Ga$_{5}$InSb$_{6}$ (P3m1, No. 156), neutral vacancy on the Ga sublattice (VGa) (site 5 of 5), 36-atom cell, from the pure elements; vdW-DF2 (remark: doubtful); formation enthalpy 1.69 eV
Cd3Zn2TeSe4 (Cm); PBEsol; mean atomic volume 26.7 Å3/atom
PbCN$_{2}$ (Pnma, No. 62), nanosheet, 2 layers; r2SCAN+rVV10; cleaving energy 0.43 J m-2
Pd$_{2}$RbCs$_{3}$H$_{4}$ (Amm2, No. 38); LDA; theoretical E$_{g}$ 1.04 eV
Au$_{3}$PdHf$_{2}$ (P4mm, No. 99); r2SCAN-L (remark: doubtful: it includes the strain energy of another functional's geometry); ΔE$_{f}$ -0.64 eV atom⁻¹
NiLiSO$_{4}$F (P$\bar{1}$, No. 2), neutral vacancy on the Ni sublattice (VNi) (site 2 of 2), 32-atom cell; r2SCAN; net spin magnetization integrated over the cell 4 Bohr magnetons; largest local spin magnetic moment μ$_{spin}$ 2.019 Bohr magnetons
MgY2Te4 (C2/m); rSCAN (remark: doubtful: it includes the strain energy of another functional's geometry); ΔE$_{f}$ -1.49 eV atom⁻¹
ZrNiGe (P4/nmm); HSEsol; theoretical E$_{g}$ 0.00 eV
MgPt2Al (P4/mmm), (110) surface, 10.2 Å film; LDA (remark: doubtful: it includes the strain energy of another functional's geometry); surface energy γ 1.72 J m-2
SnAuHf$_{4}$N$_{2}$ (11$\bar{2}$0) (P$\bar{6}$m2, No. 187), 8.1 Å film; SevenNet-l3i5 (machine-learned potential); surface energy γ 1.18 J m-2
BaSiSe$_{3}$ (0 0 1) (C2/m, No. 12), 21.3 Å film; HSE06; theoretical E$_{g}$ 3.16 eV
Bi$_{2}$Sr$_{3}$ (R$\bar{3}$c, No. 167); r2SCAN+D3(BJ); theoretical max. energy gap near E$_{F}$ 1.015 eV; theoretical E$_{LUMO}$ − E$_{HOMO}$ 1.015 eV
MnNi2 (I41/amd); r2SCAN+rVV10; ΔE$_{f}$ -0.21 eV atom⁻¹
Ni$_{4}$PdSc (F$\bar{4}$3m, No. 216); LDA; density of states N(E) averaged over approximately E$_{F}$ ± 0.4 eV 1.309 states/eV per atom
triclinic CaGe$_{2}$O$_{5}$, Ir-for-Ge substitution (IrGe) (site 3 of 3), 1 in 8; r2SCAN; theoretical max. energy gap near E$_{F}$ 1.178 eV; theoretical E$_{LUMO}$ − E$_{HOMO}$ 1.178 eV
ZrNi$_{2}$Ge$_{2}$ (P4/nmm, No. 129), Si-for-Ge substitution (SiGe) (5-fold site), 1 in 16; PBEsol; substitution energy -0.64 eV
Ag$_{2}$CaGeF$_{8}$ (Cmmm, No. 65), neutral Ge-on-Ag antisite (GeAg), 24-atom cell; r2SCAN; net spin magnetization integrated over the cell 1 Bohr magnetons; largest local spin magnetic moment μ$_{spin}$ 0.227 Bohr magnetons
Sn$_{2}$Zr$_{4}$CN (P$\bar{3}$m1, No. 164), neutral vacancy on the Zr sublattice (VZr) (next to 3 N), 32-atom cell, from the pure elements; r2SCAN (remark: doubtful); formation enthalpy 2.54 eV
Hf$_{2}$La$_{2}$O$_{5}$Se$_{2}$ (1 0 1) (I4/mmm, No. 139), 12.0 Å film; HISS+SOC; electron affinity 1.69 eV
Mo$_{4}$Nb$_{3}$Ti (Pmmm, No. 47); vdW-DF2; density of states N(E) averaged over approximately E$_{F}$ ± 0.4 eV 1.090 states/eV per atom; modulus of rigidity (Hill average) 49.27 GPa; polycrystalline Young's modulus (Hill) 135.6 GPa; VRH Poisson's ratio 0.376
Sn$_{4}$Rh (1 1 0) (Ccce, No. 68), 5.5 Å film; HSE06; density of states N(E) averaged over approximately E$_{F}$ ± 0.2 eV 0.345 states/eV per atom
AgPd$_{14}$Cr (P4/mmm, No. 123); PBEsol+DMFT; maximum PM-phase persistent d-shell moment 4.207 Bohr magnetons; largest instantaneous d-shell magnetic moment 4.317 Bohr magnetons
cubic PdRb$_{2}$I$_{6}$ (1 1 1), 6.4 Å film; BLYP; ionisation energy 5.46 eV
W3MoCr2 (P4/mmm), (110) surface, 6.5 Å film; HSE06; density of states N(E) averaged over approximately E$_{F}$ ± 0.2 eV 0.611 states/eV per atom
AgCu3In (P-1), neutral Cu-on-In antisite, 30-atom cell; r2SCAN; density of states N(E) averaged over approximately E$_{F}$ ± 0.4 eV 0.297 states/eV per atom
Co$_{4}$Ge$_{6}$SnSi (Cm, No. 8); PET-OMat-S (machine-learned potential); shear sound speed (polycrystalline) 2.642 km s⁻¹; Debye temperature from elastic constants 356.8 K
GaZr$_{2}$Hf$_{4}$Sb$_{2}$ (Amm2, No. 38); optB86b-vdW (remark: doubtful: it includes the strain energy of another functional's geometry); ΔE$_{mix}$ vs. P$\bar{6}$2m Hf$_{6}$GaSb$_{2}$ and P$\bar{6}$2m Zr$_{6}$GaSb$_{2}$ -27.63 meV atom⁻¹
W$_{3}$GeSi$_{5}$ (Fmm2, No. 42), neutral Ge-on-Si antisite (GeSi) (next to 5 Si and 5 W), 27-atom cell; PBEsol; density of states N(E) averaged over approximately E$_{F}$ ± 0.4 eV 0.154 states/eV per atom
CdPbSeTe (P1, No. 1), neutral Pb-on-Se antisite (PbSe) (next to 1 Cd and 2 Pb), 36-atom cell; r2SCAN-L; theoretical E$_{LUMO}$ − E$_{HOMO}$ 0.000 eV
Ga$_{3}$La (P6$_{3}$/mmc, No. 194), neutral La-on-Ga antisite (LaGa), 24-atom cell; r2SCAN; density of states N(E) averaged over approximately E$_{F}$ ± 0.4 eV 0.382 states/eV per atom
Ni$_{7}$Ti (Fm$\bar{3}$m, No. 225), neutral vacancy on the Ti sublattice (VTi), 32-atom cell; PBEsol+DMFT; maximum PM-phase persistent d-shell moment 0.242 Bohr magnetons; largest instantaneous d-shell magnetic moment 1.617 Bohr magnetons
TcNa$_{4}$O$_{5}$ (I4, No. 79), neutral vacancy on the Na sublattice (VNa), 30-atom cell, from the pure elements; MACE-MPA-0 (machine-learned potential); formation enthalpy 1.73 eV